Calculated properties

1. gas-phase reaction BMe(NMe2)2 → BMe(NMe2) + NMe2: a collision-limit estimate on r2SCAN-D4//PBE0-D3(BJ) (remark: not checked against measurements) log10 of an upper bound on the high-pressure rate constant in s⁻¹ (200 °C) -25.5, log10 of an upper bound on the high-pressure rate constant in s⁻¹ (300 °C) -17.6, log10 of an upper bound on the high-pressure rate constant in s⁻¹ (400 °C) -12.0
2. gas-phase reaction YCp3(NCMe) → YCp3 + MeCN, NCMe: acetonitrile: a collision-limit estimate on r2SCAN-D4//PBE0-D3(BJ) (remark: not checked against measurements) log10 of an upper bound on the high-pressure rate constant in s⁻¹ (200 °C) 10.0, log10 of an upper bound on the high-pressure rate constant in s⁻¹ (300 °C) 11.3, log10 of an upper bound on the high-pressure rate constant in s⁻¹ (400 °C) 12.2
3. gas-phase reaction Zr(NMe2)3(OtBu) → Zr(NMe2)3 + OtBu: a collision-limit estimate on ωB97M-V//PBE0-D3(BJ) (remark: not checked against measurements) log10 of an upper bound on the high-pressure rate constant in s⁻¹ (200 °C) -35.5, log10 of an upper bound on the high-pressure rate constant in s⁻¹ (300 °C) -25.8, log10 of an upper bound on the high-pressure rate constant in s⁻¹ (400 °C) -19.1
4. gas-phase reaction La(hmds)3 → La(hmds)2 + hmds, hmds: bis(trimethylsilyl)amido: a collision-limit estimate on PBE0-D3(BJ) (remark: not checked against measurements) log10 of an upper bound on the high-pressure rate constant in s⁻¹ (200 °C) -30.6, log10 of an upper bound on the high-pressure rate constant in s⁻¹ (300 °C) -21.3, log10 of an upper bound on the high-pressure rate constant in s⁻¹ (400 °C) -14.7
5. gas-phase reaction BMe2(CH2SiMe3) → BMe2 + CH2SiMe3: a collision-limit estimate on ωB97M(2)//PBE0-D3(BJ) (remark: not checked against measurements) log10 of an upper bound on the high-pressure rate constant in s⁻¹ (200 °C) -28.7, log10 of an upper bound on the high-pressure rate constant in s⁻¹ (300 °C) -20.1, log10 of an upper bound on the high-pressure rate constant in s⁻¹ (400 °C) -14.1
6. gas-phase reaction GaMe2F → GaMeF + Me: a collision-limit estimate on r2SCAN-D4//PBE0-D3(BJ) (remark: not checked against measurements) log10 of an upper bound on the high-pressure rate constant in s⁻¹ (200 °C) -13.8, log10 of an upper bound on the high-pressure rate constant in s⁻¹ (300 °C) -8.2, log10 of an upper bound on the high-pressure rate constant in s⁻¹ (400 °C) -4.3
7. the gas-phase reaction Ir(C5Me5)(CO)2 → Ir(C5Me5)(CO) + CO: a collision-limit estimate on r2SCAN-D4//PBE0-D3(BJ) (remark: not checked against measurements; a ground state's spin is unsure) log10 of an upper bound on the high-pressure rate constant in s⁻¹ (200 °C) -12.7, log10 of an upper bound on the high-pressure rate constant in s⁻¹ (300 °C) -7.1, log10 of an upper bound on the high-pressure rate constant in s⁻¹ (400 °C) -3.2
8. gas-phase reaction TiCl3(NMe2) → TiCl3 + NMe2: a collision-limit estimate on PBE0-D3(BJ) (remark: not checked against measurements) log10 of an upper bound on the high-pressure rate constant in s⁻¹ (200 °C) -12.8, log10 of an upper bound on the high-pressure rate constant in s⁻¹ (300 °C) -7.2, log10 of an upper bound on the high-pressure rate constant in s⁻¹ (400 °C) -3.4
9. gas-phase reaction AlCl(OiPr)2 → AlCl(OiPr) + OiPr: a collision-limit estimate on CCSD(T)//PBE0-D3(BJ) (remark: not checked against measurements) log10 of an upper bound on the high-pressure rate constant in s⁻¹ (200 °C) -33.6, log10 of an upper bound on the high-pressure rate constant in s⁻¹ (300 °C) -24.2, log10 of an upper bound on the high-pressure rate constant in s⁻¹ (400 °C) -17.6
10. gas-phase reaction AlMeCl2(SMe2) → AlMeCl2 + Me2S: a collision-limit estimate on ωB97M(2)//PBE0-D3(BJ) (remark: not checked against measurements) log10 of an upper bound on the high-pressure rate constant in s⁻¹ (200 °C) 6.9, log10 of an upper bound on the high-pressure rate constant in s⁻¹ (300 °C) 8.8, log10 of an upper bound on the high-pressure rate constant in s⁻¹ (400 °C) 10.2
11. gas-phase reaction [CuF]2 → 2 CuF: a collision-limit estimate on ωB97M(2)//PBE0-D3(BJ) (remark: not checked against measurements) log10 of an upper bound on the high-pressure rate constant in s⁻¹ (200 °C) -4.6, log10 of an upper bound on the high-pressure rate constant in s⁻¹ (300 °C) -1.0, log10 of an upper bound on the high-pressure rate constant in s⁻¹ (400 °C) 1.5
12. gas-phase reaction SnCl → Sn + Cl: a collision-limit estimate on r2SCAN-D4//PBE0-D3(BJ) (remark: not checked against measurements; spin-orbit coupling is treated only roughly) log10 of an upper bound on the high-pressure rate constant in s⁻¹ (200 °C) -27.0, log10 of an upper bound on the high-pressure rate constant in s⁻¹ (300 °C) -19.8, log10 of an upper bound on the high-pressure rate constant in s⁻¹ (400 °C) -14.8
13. gas-phase reaction Mo(NtBu)2(NEt2)2 → Mo(NtBu)2(NEt2) + NEt2: a collision-limit estimate on ωB97M(2)//PBE0-D3(BJ) (remark: not checked against measurements) log10 of an upper bound on the high-pressure rate constant in s⁻¹ (200 °C) -14.3, log10 of an upper bound on the high-pressure rate constant in s⁻¹ (300 °C) -8.0, log10 of an upper bound on the high-pressure rate constant in s⁻¹ (400 °C) -3.7
14. gas-phase reaction HfHCl3 → HfCl3 + H: a collision-limit estimate on ωB97M-V//PBE0-D3(BJ) (remark: not checked against measurements) log10 of an upper bound on the high-pressure rate constant in s⁻¹ (200 °C) -18.9, log10 of an upper bound on the high-pressure rate constant in s⁻¹ (300 °C) -12.8, log10 of an upper bound on the high-pressure rate constant in s⁻¹ (400 °C) -8.5
15. gas-phase reaction AlBr3(SMe2) → AlBr3 + Me2S: a collision-limit estimate on PBE0-D3(BJ) (remark: not checked against measurements) log10 of an upper bound on the high-pressure rate constant in s⁻¹ (200 °C) 4.1, log10 of an upper bound on the high-pressure rate constant in s⁻¹ (300 °C) 6.6, log10 of an upper bound on the high-pressure rate constant in s⁻¹ (400 °C) 8.3
16. the gas-phase reaction ZrPh(NMe2)3 → Zr(NMe2)3 + Ph: a collision-limit estimate on PBE0-D3(BJ) (remark: not checked against measurements) log10 of an upper bound on the high-pressure rate constant in s⁻¹ (200 °C) -18.9, log10 of an upper bound on the high-pressure rate constant in s⁻¹ (300 °C) -12.3, log10 of an upper bound on the high-pressure rate constant in s⁻¹ (400 °C) -7.6